Within r2SCAN+rVV10, In2GeTe (space group I-42d) (at 600 K) is found to have a frequency below which heat is carried in 100 nm grains (50%) of 38 cm-1 and a frequency below which heat is carried in 100 nm grains (90%) of 91 cm-1. As2 Mn2 Sr1 (space group I4/mmm, tetragonal) (absolute temperature 600 K) was studied in r2SCAN, where its frequency below which heat is carried in 100 nm grains (50%) equals 64 cm-1 and its frequency below which heat is carried in 100 nm grains (90%) equals 191 cm-1. Within r2SCAN, N2 O3 Ti3 (space group Cmc2_1, orthorhombic) (absolute temperature 300 K) is found to have a frequency below which heat is carried in 100 nm grains (50%) of 107 cm-1 and a frequency below which heat is carried in 100 nm grains (90%) of 322 cm-1. Within r2SCAN, Cu2NiSiS4 (space group Fmm2) (at 600 K) is found to have a frequency below which heat is carried in 100 nm grains (50%) of 55 cm-1 and a frequency below which heat is carried in 100 nm grains (90%) of 107 cm-1. Within r2SCAN, Ca3 N3 Nb1 (space group Cmcm, orthorhombic) (absolute temperature 300 K) is found to have a frequency below which heat is carried in 100 nm grains (50%) of 95 cm-1 and a frequency below which heat is carried in 100 nm grains (90%) of 258 cm-1. Cr3 Mo1 Se8 (space group Pm, monoclinic) (absolute temperature 300 K) was studied in r2SCAN+rVV10, where its frequency below which heat is carried in 100 nm grains (50%) equals 75 cm-1 and its frequency below which heat is carried in 100 nm grains (90%) equals 120 cm-1. Ni1 O6 Pd1 Y2 (space group P2_1/c, monoclinic) (absolute temperature 300 K) was studied in r2SCAN+U, where its frequency below which heat is carried in 100 nm grains (50%) equals 82 cm-1 and its frequency below which heat is carried in 100 nm grains (90%) equals 245 cm-1. Within r2SCAN, InGa3N4 (space group P-43m) (at 600 K) is found to have a frequency below which heat is carried in 100 nm grains (50%) of 147 cm-1 and a frequency below which heat is carried in 100 nm grains (90%) of 236 cm-1.